First-principles data

Formula & Symmetry & System & experiment & Theory & Remark & Result \\
\hline
a-InGaZnO$_4$ at a low density of 5.24 g/cm³ & - & O atom (bonded to 3 In and 1 Zn at 1.94 to 2.44 Å), quenched, defect-free, sample ID 4 & - & r²SCAN & such values missed their lab check; a learned potential made the glass; the sign means little, as η is near 1 & ¹⁷O QCC (C_Q) 2.21 MHz; quadrupole asymmetry parameter η 0.98 \\
aqueous [SiF2(OH)3]⁻ & - & trigonal bipyramidal, singlet & - & B3LYP-D4/C-PCM with no outer waters & - & largest harmonic vibrational wave number ν̃ 3822 cm-1 \\
bare Ru(0001) surface & - & inhibitor layer of 1-hexyne (bound by BuCCH → C6H9* + ½ H2), 1.57 nm² periodic slab model & - & RPBE//r2SCAN+rVV10 & r2SCAN+rVV10 missed its lab check on layers' densities and losses & saturated surface coverage, with filling stopped when sites run out or the energy gain per further molecule is more than 2.0 eV below that of the first 5.7 molecules per nm² \\
Si(100)-(2×1):H with one H on each dimer atom & - & etch step F2(g) → F (on a further Si and a further Si) + F (on the site's own Si), with the surface's Si-Si parted (the first reaction of F2 near the Si-Si back bond of (*Si)2SiF2; once the site has reacted with 1 HF), in-plane supercell area: 1.18 nm2 & - & r2SCAN+rVV10 & not checked against measurements & reaction energy relative to the separated reactants -5.90 eV \\
gaseous SOF3 & - & name: trifluorooxosulfur & - & binary-encounter-Bethe (BEB) theory on Hartree-Fock orbitals with an ωB97M-V threshold & not checked against measurements & electron-impact TICS at 100 eV 6.20 Å²; electron-impact TICS at 200 eV 5.80 Å²; electron-impact TICS at 500 eV 3.88 Å²; electron-impact TICS at 1000 eV 2.48 Å² \\
heterophase boundary joining fcc Cu(111) to C49-structured HfSi$_2$(001) & - & bottom-to-top order, 19:4 surface-cell match, maximum strain 1.9%, 1° twist between close-packed rows of successive crystals & - & RPBE & the same calculation in r2SCAN missed its lab check; an idealized interface & work of adhesion of HfSi$_2$ on Cu 1.78 J/m2 \\
amorphous SiO2 with 4.1 OH per nm² & - & (tert-butyl)(dimethylamino)dimethylsilane adsorbed, 1.45 nm² cell & - & HSE06-D3(BJ)//r2SCAN+rVV10 & not checked against measurements; one patch of a glass that a learned potential made; the slab has a lower form & energy change on adsorption of the intact molecule (negative if bound) -1.14 eV \\
cubic InP & F-43m & Cu$_\text{In}$ center, energetically preferred configuration in each charge state & - & HSE06 & - & relaxation volume (charge state -2, electron reservoir at the VBM) -15.8 Å^3; relaxation volume for q = -2, E$_F$ at the CBM -44.2 Å^3; change in formation energy per unit tensile biaxial strain in the (001) plane for charge state -2 with the Fermi level at the valence band maximum 63 meV/%; strain coefficient of the formation energy for uniaxial stress along [110], tension positive, charge state q = -2, E$_F$ = VBM 31 meV/% \\
the reaction CHC(O)CHC(C)O* → CC(O)CHC(C)O* + H* on Mo(111) & - & - & - & RPBE//rev-vdW-DF2 & not checked against measurements & ΔE of reaction with adsorbates at infinite separation 0.29 eV \\
free pair of neutral chromium and cesium atoms & - & lowest electronic state found, head-on collision, vs. center-of-mass energy & - & scalar-relativistic CCSD(T) & not checked against measurements & r$_{min}$ at 10 eV 1.736 Å; r$_{min}$ at 100 eV 1.132 Å; r$_{min}$ at 1000 eV 0.619 Å; r$_{min}$ at 3000 eV 0.4416 Å \\
the reaction IrCl* + H* → Ir* + HCl* on Si-terminated IrSi(011) (axes b < a < c) & - & - & - & harmonic transition-state theory on optB88-vdW//rev-vdW-DF2 & the same calculation in rev-vdW-DF2 missed its lab check on barriers; only an estimate, as no saddle converged & log10 of the forward rate constant in s⁻¹ at 200 °C, per site at unit coverages -4.0; log10 of the forward rate constant in s⁻¹ at 300 °C, per site at unit coverages -1.1; log10 of the forward rate constant in s⁻¹ at 400 °C, per site at unit coverages 1.0; log10 of the backward rate constant in site⁻¹ s⁻¹ at 300 °C and unit coverages 10.1 \\
antipolar orthorhombic (Pbca) ZrO$_2$ doped with 6.25 cat.% Cr, charge-compensated by oxygen vacancies on 1.56% of the O sites & - & σ = 0, single SQS configuration, Zr$_{30}$Cr$_2$O$_{63}$ & - & r2SCAN+rVV10 & not checked against measurements & total energy relative to the ferroelectric orthorhombic phase (Pca21) -6.2 meV per formula unit \\
SrHfO$_3$ (perovskite, 8 f.u.) with 1 Y-for-Hf and 1 Nb-for-Hf substitutions & - & lowest arrangement found, stress-free, space group P-1, pseudocubic axes a ≤ b ≤ c, single domain at 0 K and fixed strain & - & PBEsol & the same calculation in r2SCAN+rVV10 missed its lab check & smallest principal component of the static permittivity tensor 31.4; intermediate principal component of the diagonalized static dielectric tensor 43.5; largest principal static dielectric constant 55.3 \\
free pair of neutral argon and tungsten atoms & - & state: lowest found, energy reference: free atoms & - & scalar-relativistic Hartree-Fock & not checked against measurements; lacks spin-orbit coupling, which matters here & interatomic potential at 1.6 Å 15.90 eV; interatomic potential at 1.8 Å 8.064 eV; interatomic potential at 2 Å 4.062 eV; interatomic potential at 2.2 Å 2.169 eV; interatomic potential at 2.4 Å 1.248 eV; interatomic potential at 2.6 Å 0.766 eV \\
hexagonal La$_2$O$_3$ & P-3m1 & v$_\text{O}$ center, charge +1, spin 1/2, on the O site with 6 La at a mean 2.73 Å, about D3d symmetry, nucleus: O with 4 La at 2.30 to 2.45 Å, 2.3 Å from the atom with the most spin, mean of 6 alike & - & r2SCAN on HSE06 geometries & in a test radical the isotropic part was over 25% off the all-electron value & Fermi contact hyperfine coupling a$_{iso}$ of ¹⁷O -4.61 MHz; anisotropic ¹⁷O hyperfine coupling constant b (A∥ = a + 2b) -0.68 MHz \\
Mn substituting for Si at the (011) twin boundary in C54 TiSi2 & - & 3.53 solute atoms per nm², with a the shortest axis and c the longest & - & PBEsol & the functionals differ on the solute's moment & manganese solute magnetic moment 1.68 μB \\
single niobium adatom on suspended monolayer GaS without defects & - & at the minimum-energy position & - & r2SCAN+rVV10 & a lower state that displaces an atom of the sheet isn't counted & vertical distance from the sheet midplane 0.00 Å; net Bader charge of Nb 0.67 e; Nb magnetic moment (Hirshfeld) 0.60 μB; total magnetic moment 1 μB; distance of closest approach between Nb and Ga atoms 2.57 Å; distance of closest approach between Nb and S atoms 2.83 Å \\
gas-phase reaction MoO2Br2 + Si(OOH)(OSiH3)3 → MoO(OOSi(OSiH3)3)(OH)Br2 & - & second reactant: a molecular model of a hydroperoxide; surface modeled: silica & - & PW6B95-D3(BJ)//ωB97X-D3(BJ) & not checked against measurements; another of the model's groups binds in the highest saddle, which may lie too low & singlet TS enthalpy relative to isolated reactants (T = 298 K) 48.1 kJ/mol \\
bare (111) slab of bixbyite-phase In$_2$O$_3$ & - & Hf atom (in Cl3Hf; bonded to 3 Cl, and to 2 O of the surface) of the adsorbed product of the step HfCl4 → HfCl3* + Cl*, areal coverage of 0.56 per square nanometer & - & HSE06 ΔSCF on r2SCAN+rVV10 geometries & not checked against measurements; the product may have lower forms; less sure for a transition metal in a compound & Hf 4f7/2 BE shift from Hf with 4 bonded Cl neighbors in HfCl$_4$ vapor -2.65 eV \\
amorphous In-Zn-O with In:Zn = 1:3 & - & O atom (bonded to 1 In and 3 Zn; 2.96 Å from the defect) at an O vacancy holding one H (charge -1; as H on metal; the missing O was bonded to 1 In and 3 Zn; nearest metals Zn at 1.5 Å, Zn at 2.0 Å, Zn at 2.1 Å, In at 2.1 Å and In at 3.5 Å) & - & r²SCAN & such values missed their lab check; a learned potential made the glass; it may ionize in a larger cell; metals trap two of the electrons, and in HSE06 such forms are almost never as stable as charge +1 & ¹⁷O QCC (C_Q) -2.70 MHz; quadrupole asymmetry parameter η 0.11 \\
gas-phase reaction GeCl3I → GeCl2I + Cl & - & - & - & ωB97M(2)//PBE0-D3(BJ) & - & bond dissociation energy at 298 K (as an enthalpy) 363.7 kJ/mol \\
W & Im-3m & - & electron–phonon coupling constant = 0.25 (bcc) & PBEsol & not checked against measurements & λ 0.299; transport electron-phonon coupling constant λ$_{tr}$ 0.292; ω$_{log}$ 19.3 meV \\
an isolated pair of neutral B and Fe atoms & - & lowest electronic state found, relative to the separate atoms & - & scalar-relativistic LDA & not checked against measurements & interatomic potential at 0.35 Å 752.2 eV; interatomic potential at 0.4 Å 535.1 eV; interatomic potential at 0.45 Å 390.8 eV; interatomic potential at 0.5 Å 287.9 eV; interatomic potential at 0.6 Å 154.8 eV; interatomic potential at 0.7 Å 82.78 eV \\
TiCp(NH) adsorbed on N/Ti-terminated TiN(100) & - & - & - & RPBE//rev-vdW-DF2 & the same calculation in rev-vdW-DF2 missed its lab check & formation energy (reference phases: Ti(s), CH$_4$(g), NH$_3$(g), H$_2$(g)) 5.32 eV \\
rutile SnO2 & P42/mnm & Ag on Sn's site, charge +1 & - & r²SCAN & such values missed their lab check & mean O 1s BE shift vs. defect-free bulk in the initial-state approximation (2 atoms 2.0 Å from the defect centre, lower-valued of 2 groups at this distance) 1.02 eV; average initial-state O 1s core-level shift (CLS, binding-energy scale) from pristine bulk for 4 atoms in the shell 2.0 Å from the defect center, higher in value of the shell's 2 environments 1.10 eV; initial-state chemical shift of the O 1s binding energy with respect to the defect-free host, averaged over 4 atoms located 3.6 Å from the center of the defect 0.31 eV; initial-state chemical shift of the O 1s binding energy with respect to the defect-free host, averaged over 2 atoms located 4.6 Å from the center of the defect 0.43 eV \\
bare RuAl(110) & - & C atom (bonded to O and 2 C, and to Ru of the surface; one of 2 alike) of intact adsorbed hexafluoroacetylacetone (enol), coverage 1.00 per nm² & - & r2SCAN ΔSCF on r2SCAN+rVV10 geometries & its lab check passed, but had no case like this & C 1s XPS peak position on a Fermi-referenced binding-energy scale calibrated with one measured line 285.76 eV \\
amorphous-phase La$_2$Si$_2$O$_7$ & - & reaction La-O + H2O → La-OH + H-O of one molecule with one La-O bond, single 2.75 Å bond chosen for low E$_{TS}$, 8 O around the attacked La, 1 Si and 2 La around the leaving O, whose other bonds make 92° and 98° with this one & - & r2SCAN+rVV10 & a learned potential made the glass; other bonds change too & ΔZPE of the pre-reaction complex (vs. free molecule + bare glass) 0.12 eV \\
beta-Si3N4 & P63/m & interstitial Fe, net spin 3 μB at charge -1 and 2 μB at charge -2, in a metastable form at charge -2 & - & DD-r2SCAN + one-dimensional multiphonon theory with HSE06 coupling & a real capture probably passes through an excited state; such values missed their lab check badly, and real capture can be far faster & direct non-radiative multiphonon capture cross-section for electrons at 300 K, defect initially in charge state -1 2.2e-18 cm² \\
the gas-phase dissociative electron attachment e⁻ + Hf(NH2)(NMe2)2 → Hf(NH2)(NMe2)⁻ + NMe2 & - & - & - & r2SCAN-D4//ωB97X-D3(BJ) & not checked against measurements & thermodynamic threshold (T = 0 K) 3.66 eV \\
amorphous Al$_2$O$_3$ with 7.2 OH groups/nm² & - & surface O atom (bonded to 3 Al; accepting an H bond from O; 2.9 Å below the adsorbate-free surface's top heavy atom) beside intact adsorbed pyrrole, areal coverage of 0.90 per square nanometer & - & r2SCAN ΔSCF on r2SCAN+rVV10 geometries & one small patch, and a learned potential made the glass; the surface is metastable, as it has a lower form; a bond of the surface opens & O 1s core-electron binding energy (CEBE) from the adsorbate-free substrate's vacuum level on a scale anchored to one measured line 535.94 eV; O 1s CLS relative to the substrate component -0.09 eV; O 1s BE shift from the substrate line (initial-state part only) -0.19 eV; O 1s XPS shift due to final-state effects, measured from the substrate's own peak 0.10 eV \\
one hydrogen atom introduced into the amorphous Ti$_{60}$Ni$_{40}$ structure & - & averaged over structural models, half occupation of the deepest site at equilibrium with ideal-gas H$_2$ & - & r²SCAN & this method missed its lab check on diffusion barriers; a learned potential made the glass & log10 gas pressure (bar, 25 °C) -18.5; log10 gas pressure (bar, 100 °C) -13.4; log10 gas pressure (bar, 400 °C) -4.2 \\
amorphous oxide with a metal composition of In:Ga:Zn = 4:2:3 & - & O atom (bonded to 3 In and 1 Zn at 2.00 to 2.26 Å), quenched, defect-free, sample ID 4 & - & r2SCAN with semicore states & such values missed their lab check; a learned potential made the glass & ¹⁷O QCC (C_Q) -3.39 MHz \\